Calculated properties

Task: estimate the optB88-vdW//rev-vdW-DF2 result for the reaction Si3H8* → SiH3SiHSiH3* + H* on Si-terminated PtSi(011) (axes b < a < c) precovered with 3.8 CH2CHCH2 per nm² (1.58 nm² cell) (remark: not checked against measurements).
Answer: reaction energy at infinite separation of the adsorbed species -0.72 eV

Task: estimate the rev-vdW-DF2//r²SCAN+rVV10 result for the ligand transfer F* + SiI4 → I* + SiFI3, which hands I to a top Hf atom (originally bonded to 6 F) on HfF4(100) (1.52 nm² cell) (remark: not checked against measurements; the product has a lower form).
Answer: overall reaction energy, separated reactants to separated products 0.33 eV and desorption energy of the gaseous reaction product 0.66 eV

Task: estimate the rev-vdW-DF2 result for the decomposition of surface-bound N2H4 to surface-bound NH2NH and H on Mo(110) with 2.9 coadsorbed (CH3)3CN per nm² (1.75 nm² cell) (remark: not checked against measurements).
Answer: reaction energy at infinite separation of the adsorbed species -1.51 eV

Q: What does rev-vdW-DF2 give for the reaction CH3CHCH* → CH2CHCH* + H* on Ni/Si-terminated NiSi(010) (axes b < a < c) (remark: not checked against measurements)?
A: The reaction energy at infinite separation of the adsorbed species is -0.14 eV.

Q: What does optB88-vdW//rev-vdW-DF2 give for the reaction Ru(acac)2* → Ru(acac)* + acac* on Al/Ru-terminated RuAl(110) (acac: acetylacetonate) (remark: this method puts whole depositions too far uphill)?
A: The reaction energy at infinite separation of the adsorbed species is -0.27 eV.

Task: estimate the RPBE//rev-vdW-DF2 result for H atom transfer from adsorbed CH3CH(CH2)CH3 to the Al-terminated Ni2Al3(10-11) surface, leaving CH3C(CH2)CH3* (remark: not checked against measurements).
Answer: reaction energy at infinite separation of the adsorbed species -0.02 eV

Task: estimate the RPBE//rev-vdW-DF2 result for the reaction I2* → 2 I* on Si-terminated MnP-type RhSi(011) (axes b < a < c) precovered with 8.8 Cl per nm² (1.58 nm² cell) (remark: not checked against measurements).
Answer: reaction energy at infinite separation of the adsorbed species -0.61 eV

Q: What does RPBE//r²SCAN+rVV10 give for the ligand transfer F* + TiCl4 → Cl* + TiFCl3, which hands Cl to a top Hf atom (originally bonded to 5 F and 3 O; already with 1 Cl in place of as many F) on fluorine-terminated m-HfO2(-111) with a F surface density of 18.3 nm⁻² (1.31 nm² cell) (remark: not checked against measurements; the ligand ends on another atom; the starting surface has a lower form; the surface is metastable, as it has a lower form)?
A: The energy change from the most tightly bound state found to the separated products is -0.50 eV.

Task: estimate the optB88-vdW//rev-vdW-DF2 result for the reaction Ir(CH2CHCH2)(CO)3* → Ir(CH2CHCH2)(CO)2* + CO* on Ir(100) (remark: this method puts whole depositions too far uphill).
Answer: reaction energy at infinite separation of the adsorbed species -0.43 eV

Q: What does rev-vdW-DF2//r²SCAN+rVV10 give for the etch step (*Ge)(*GeH)2GeCl + Cl2(g) → (*Ge)(*GeH)GeCl2 + *GeHCl (Cl2 breaking the Ge-Ge chain bond) on Ge(110) with a monolayer of H (one on each outermost Ge atom) (1.36 nm² cell) (remark: not checked against measurements)?
A: The reaction energy ΔE at the best site identified (product minus isolated reactants) is -1.05 eV.

Q: What does rev-vdW-DF2 give for W(CH3)2(CH)(a) → W(CH3)(CH)(a) + CH3(a) on the tungsten (110) surface (remark: this method puts whole depositions too far uphill)?
A: The reaction energy at infinite separation of the adsorbed species is -0.35 eV.

Task: estimate the rev-vdW-DF2//r²SCAN+rVV10 result for the reaction Zr-O-H* + InMe3 → Zr-O-InMe2* + CH4 (next cycle's ligand exchange; following O-H* + ZrCl4 → O-ZrCl3* + HCl and then O-ZrCl3* + H2O → O-ZrCl2(OH)* + HCl and then O-ZrCl2(OH)* + H2O → O-ZrCl(OH)2* + HCl and then O-ZrCl(OH)2* + H2O → O-Zr(OH)3* + HCl; the grafted Zr is bonded to one O and one OH of the surface) on (101)-oriented alpha-cristobalite SiO2 with a silanol number of 4.9 OH/nm2 (all single silanols) (1.63 nm² cell) (remark: not checked against measurements; other bonds change too).
Answer: overall reaction energy ΔE (isolated reactants → isolated products) -1.65 eV, reaction energy ΔEr before product desorption, referenced to the separated reactants -1.75 eV and ΔE for desorption of the volatile product 0.10 eV

Q: What does HSE06-D3(BJ)//r²SCAN+rVV10 give for the etch step *SnBr + HBr(g) → *SnBr-Br + H (on 1 O) (HBr splitting its H-Br bond; once the site has reacted with 1 HBr) on bare rutile SnO2(110) (1.29 nm² cell) (remark: not checked against measurements; other bonds change too; sensitive to the slab's thickness; the product isn't quite the equation's)?
A: The energy of reaction (infinitely separated reactants to product) is -0.71 eV.

Task: estimate the RPBE//rev-vdW-DF2 result for SiFI2(ads) → SiFI(ads) + I(ads) on clean Si-terminated ZrSi2(021), axes c < a < b (remark: not checked against measurements).
Answer: reaction energy at infinite separation of the adsorbed species -1.02 eV

Q: What does RPBE//r²SCAN+rVV10 give for the etch step *Ga + *NH2 + HI(g) → *Ga-I + NH3(g) (HI turning NH2 into NH3) on GaN(0001), with NH2 on three in four of the top Ga atoms and NH3 on the rest (1.05 nm² cell) (remark: not checked against measurements; the polar slab has an unscreened field)?
A: The lowest reaction energy found among the sites, separated reactants to separated products is -0.74 eV and the ΔE from separated reactants to adsorbed products, prior to desorption is -0.34 eV.

Q: What does rev-vdW-DF2//r²SCAN+rVV10 give for the etch step H(g) → H (on the site's neighbour N), with none of the surface's bonds parted (the first reaction of H• near the Si-N back bond (to *NH) of (*N)2(*NH)SiF) on amorphous Si3N4 with surface concentrations [F] = 4.3 nm⁻² and [NH] = 4.3 nm⁻² (near the site: one N that starts bonded to H at 1.01, Si at 1.69 and Si at 1.71 Å, 1.16 nm² cell) (remark: not checked against measurements; its edge-sharing tetrahedra may be unusually reactive; one patch of a glass that a learned potential made; one site of one small amorphous model; the surface is metastable, as it has a lower form)?
A: The energy of reaction (infinitely separated reactants to product) is -0.83 eV.

Task: estimate the rev-vdW-DF2 on r²SCAN+rVV10 geometries result for the reaction La-O + HCl → La-Cl + H-O of one molecule with one La-O bond in non-crystalline La2Si2O7 (at one 2.64 Å bond picked as typical, with the attacked La bonded to 8 O, and the leaving O to 1 Si and 3 La at angles of 94°, 98° and 113° to the bond) (remark: the same calculation in r2SCAN+rVV10 missed its lab check on reaction energies; a learned potential made the glass; other bonds change too; the search is unsure in glasses with a metal; the molecule falls apart with no barrier; the attacked bond doesn't fully break).
Answer: reaction energy relative to the gas-phase molecule and the pristine glass (negative = exothermic) -0.21 eV

Task: estimate the PBE0-D3(BJ) on r²SCAN+rVV10 geometries result for the reaction La-O + H2 → La-H + H-O of one molecule with one La-O bond in non-crystalline LaAlO3 (lowest found in a search over such bonds) (remark: the same calculation in r2SCAN+rVV10 missed its lab check on reaction energies; a learned potential made the glass; the search is unsure in glasses with a metal; the attacked bond doesn't fully break).
Answer: reaction energy relative to the gas-phase molecule and the pristine glass (negative = exothermic) -0.43 eV

Task: estimate the ωB97M-V//r²SCAN+rVV10 result for the reaction O-H* + Si2Cl6 → O-Si(SiCl3)Cl2* + HCl (first ligand exchange; SiCl3 = trichlorosilyl) on hydroxylated bixbyite Y2O3(111) (3.1 bridging OH nm⁻²) (1.94 nm² cell) (remark: not checked against measurements; other bonds change too).
Answer: reaction energy ΔE, separated reactants → separated products -2.19 eV, energy of the adsorbed products relative to the separated reactants, before desorption -2.51 eV and energy cost of desorbing the gaseous product from the surface 0.33 eV

Task: estimate the r²SCAN+rVV10//rev-vdW-DF2 result for the reaction CHCH2NH2* → CCH2NH2* + H* on Co/Si-terminated CoSi2(110) (remark: not checked against measurements).
Answer: reaction energy at infinite separation of the adsorbed species 0.64 eV

Q: What does r²SCAN+rVV10//rev-vdW-DF2 give for the reaction Ni(PF3)* → Ni* + PF3* on Ni-terminated δ-Ni2Si(100) (axes b < a < c) precovered with 1.9 PF3 per nm² (1.05 nm² cell) (remark: this method puts whole depositions too far uphill)?
A: The reaction energy at infinite separation of the adsorbed species is -0.01 eV.

Task: estimate the RPBE//rev-vdW-DF2 result for Al(CH3)2* + CuCl* → Al(CH3)2Cl* + Cu* over the Al/Cu-terminated (101) face of theta-CuAl2 (remark: this method puts whole depositions too far uphill).
Answer: reaction energy at infinite separation of the adsorbed species -0.25 eV

Task: estimate the r²SCAN+rVV10//rev-vdW-DF2 result for the reaction Al(CH3CH(CH2)CH3)(dmap)* → Al(CH3CH(CH2)CH3)* + dmap* on Al-terminated NiAl(100) (dmap: 1-dimethylamino-2-propoxide) (remark: this method puts whole depositions too far uphill).
Answer: reaction energy at infinite separation of the adsorbed species -0.27 eV

Q: What does r²SCAN+rVV10 give for the reaction F* + H* → HF(g) (recombinative desorption) at neighbouring atoms of two dimers in one row (Si-F and Ge-H) on otherwise clean Si(001)-(2×1) (2.36 nm² cell) (remark: not checked against measurements; the reference surface relaxed to a lower form)?
A: The reaction energy ΔE with the products at infinite separation is 2.57 eV, the reaction energy to the bound products, pre-desorption is 2.43 eV and the ΔE for desorption of the volatile product is 0.14 eV.

Q: What does r²SCAN+rVV10 give for the etch step SF6(g) → 6 F (each on 3 Ti) + S (on 3 Ti) (SF6 breaking its S-F bond) on bare TiN(111), ending in Ti (0.93 nm² cell) (remark: not checked against measurements; r2SCAN+rVV10's magnetism here may be an artefact)?
A: The product energy with respect to the separated reactants is -24.75 eV.

Task: estimate the optB88-vdW//rev-vdW-DF2 result for dissociation of adsorbed SiH3CH3 into adsorbed CH3 and SiH3 on the Si-terminated (112) surface of tetragonal MoSi2 carrying 2.4 (CH3)3CN per nm² (1.65 nm² cell) (remark: not checked against measurements).
Answer: reaction energy at infinite separation of the adsorbed species -0.42 eV

Task: estimate the r²SCAN+rVV10//rev-vdW-DF2 result for the reaction Ta(CH3O)5* + H* → Ta(CH3O)4* + CH3OH* on N-terminated ε-TaN(10-11) (remark: this method puts whole depositions too far uphill).
Answer: reaction energy at infinite separation of the adsorbed species 0.48 eV

Q: What does HSE06-D3(BJ)//r²SCAN+rVV10 give for the reaction SiH3* → SiH2* + H* (decomposition of an adsorbed fragment; the group's H moves to a surface C atom that is bonded to its site) at two bonded surface atoms (C-SiH3 and bare C) on diamond(110) surface, elsewhere covered by H (1.07 nm² cell) (remark: not checked against measurements; the reference surface relaxed to a lower form)?
A: The ΔE_rxn (product minus reactant energy) is -0.22 eV.

Task: estimate the RPBE//rev-vdW-DF2 result for the reaction cyclo[CH2CH2CH2CH2CH]* → cyclo[CH2CH2CH2CHCH]* + H* on Al/Cu-terminated η2-CuAl(001) (axes b < c < a) (remark: not checked against measurements).
Answer: reaction energy at infinite separation of the adsorbed species 0.28 eV

Task: estimate the rev-vdW-DF2//r²SCAN+rVV10 result for the reaction O-H* + O-Zr(C5H5)(NMe2)2* → (O)2Zr(C5H5)(NMe2)* + HNMe2 (later ligand exchange; following O-H* + ZrCp(NMe2)3 → O-Zr(C5H5)(NMe2)2* + HNMe2; the grafted Zr is bonded to one O and one OH of the surface) on hydroxylated hexagonal La2O3(0001) (10.0 OH nm⁻²) (1.20 nm² cell) (remark: not checked against measurements).
Answer: E_rxn to the isolated products, best site sampled -0.18 eV

Q: What does r²SCAN+rVV10 give for the etch step (*Si)2(*SiF)SiF + Br(g) → (*Si)2SiBrF + *SiF• (Br• breaking the Si-Si dimer bond) on Si(100)-(2×1), with one F on each dimer atom (1.18 nm² cell) (remark: not checked against measurements; without the halogen atom's spin-orbit coupling)?
A: The product energy with respect to the separated reactants is -1.76 eV.

Q: What does PBE0-D3(BJ) on r²SCAN+rVV10 geometries give for the reaction B-O + CH3OH → B-OCH3 + H-O of one molecule with one B-O bond in BPSG (Si28B6P4O75 model, Si:B:P = 14:3:2) (mean over 3 typical bonds) (remark: the same calculation in r2SCAN+rVV10 missed its lab check on reaction energies; the glass is a bond-switching model; at some sites the attacked bond doesn't fully break; at some sites the energy may include a settling of the glass)?
A: The reaction energy relative to the gas-phase molecule and the pristine glass (negative = exothermic) is 0.08 eV.